Computed values

crystal  space group  theory  hyperbolic spectral bandwidth Δ(ħω) [eV]  average interband ε₂ between 800 and 2500 nm
monoclinic Nb<sub>4</sub>Pd<sub>4</sub>Pt<sub>3</sub>  C2/m, No. 12  r2SCAN  0.00  48
orthorhombic Sr<sub>3</sub>Pt<sub>3</sub>Ga<sub>8</sub>  Immm, No. 71  r2SCAN  0.00  34
orthorhombic BaCaSn<sub>3</sub>  Cmcm, No. 63  r2SCAN  0.09  18
tetragonal LaCu<sub>2</sub>  I4<sub>1</sub>/amd, No. 141  r2SCAN  0.00  43
monoclinic Cu<sub>8</sub>Zn<sub>2</sub>Si  C2/m, No. 12  r2SCAN  0.00  36
tetragonal LaIr<sub>2</sub>In<sub>7</sub>  I4/mmm, No. 139  r2SCAN  0.00  32
tetragonal Pd<sub>6</sub>CuAg  P4/mmm, No. 123  r2SCAN  0.00  34
Ni3Zn3Ge  R-3m  r2SCAN  0.00  35
tetragonal YPt<sub>2</sub>In<sub>7</sub>  I4/mmm, No. 139  r2SCAN  0.00  51
tetragonal Co<sub>3</sub>Ni<sub>4</sub>  I4/mmm, No. 139  r2SCAN  0.00  40
La8Sb3PTe4  R-3m  r²SCAN+rVV10  0.00  3.3
monoclinic ZrAu<sub>6</sub>Al  C2/m, No. 12  r2SCAN  0.00  46